With GGA-PBE, we obtain for the Li-Au-Tl compound Li2AuTl (Fm-3m, No. 225) a formation energy of -0.4 eV per atom.